Calculated properties

[PBEsol] Ba4Cu3O6Se (space group No. 229), neutral native O interstitial (O_i), 28-atom cell, from the pure elements: defect formation enthalpy ΔHf = -0.85 eV
[r2SCAN] Sc2Pd3Al (space group No. 164), neutral Al-on-Pd antisite defect (Al_Pd) (next to 1 Al, 6 Pd and 7 Sc), 48-atom cell: N(E) within ~0.4 eV of EF = 0.508 states/eV per atom
[SG4] ZnSiO3 (space group Ibam): calculated largest gap near EF = 3.565 eV, calculated occupied-unoccupied gap = 3.565 eV
[HSE12s] Ca2Pd3Au (space group No. 166): N(E) within ~0.4 eV of EF = 0.295 states/eV per atom
[HISS] MgScZnIn (space group F-43m), Au substituting for Mg, 1 in 8: N(E) within ~0.4 eV of EF = 0.279 states/eV per atom
[PET-OMat-S (machine-learned potential)] MgHgGe2As4 (space group No. 5): cell volume per atom = 26.0 Å^3/atom
[r2SCAN] Ti2TaIr (space group P4/mmm), (110) surface, 6.5 Å film: N(E) within ~0.2 eV of EF = 1.082 states/eV per atom
[r2SCAN] Li2CaGe(110) surface (space group No. 225), 9.3 Å film: mean nearest-neighbour distance = 2.757 Å, film thickness (nucleus to nucleus) = 10.09 Å, minimum nearest-neighbour distance = 2.520 Å
[r2SCAN] ZrMoSi (space group No. 69): a = 5.356 Å, b-axis length = 5.359 Å, lattice parameter c = 14.37 Å, mass density = 6.934 g cm⁻³, mean nearest-neighbour distance = 2.696 Å, mean Mo–neighbor distance (8 nearest neighbors) = 2.674 Å
[r2SCAN] Cu2Sb3(10-11) surface (space group No. 167), 14.0 Å film: N(E) within ~0.2 eV of EF = 0.415 states/eV per atom
[mTASK] Mo2S2SeTe, sheet (remark: doubtful): EA = 3.36 eV
[rVV10] CrPS3Te (space group No. 12), sheet, 1 layer: total magnetic moment per atom = 0.50 μB/atom
[LDA] MgZnGeO4 (space group Imma) (remark: doubtful: it includes the strain energy of another functional's geometry): ΔEf = -2.24 eV per atom
[AM05] BaAu4Bi (space group No. 216): ΔEf = -0.38 eV per atom
[r2SCAN+rVV10] IrNi3 (space group P4/mmm), (110) surface, 9.2 Å film: total magnetic moment per atom = 0.84 μB/atom
[r2SCAN] Fe2Pd3Au (space group No. 123): N(E) within ~0.2 eV of EF = 0.676 states/eV per atom, spin polarization ratio near the Fermi energy = -63.25 %, largest atomic spin magnetic moment = 3.334 Bohr magnetons